GeSi5C6 [P31m] | RPBE | volume 11 Å³/atom